Simulation summary

formula; system; method; remark; harmonic vibrational frequency [1/cm]
α-cristobalite SiO2(101) with 4.9 single silanols per nm²; "band of the bend of OH bonded to Si (mixed with the Si-O stretch of OH bonded to Si; motion of the slab's own bonds; the higher in wavenumber of 2 such; one mode per cell) at the reacting site before the step O-SiMe3* + [AlMe2(OiPr)]2 → O-Al2Me3(OiPr)2* + SiMe4 (earlier: SiMe3(NMe2) binds at O-H and loses NMe2 as HNMe2), 1.6 nm² cell"; r2SCAN+rVV10; such values missed their lab check in r2SCAN+rVV10; 966
β-Si₃N₄(0001) with OH and NH coverages of 6.0 and 6.0 nm⁻²; gain peak (mostly the O-H stretch of hydrogen-bonded OH bonded to Si) in the infrared difference spectrum (after less before, reacting groups only, field normal to the surface, 20 cm-1 line width) of the step O-H* + Hf(NMe2)4 → O-Hf(NMe2)3* + HNMe2, 1.5 nm² per periodic cell; r2SCAN+rVV10; "such values missed their lab check in r2SCAN+rVV10; the product may have lower forms"; 3471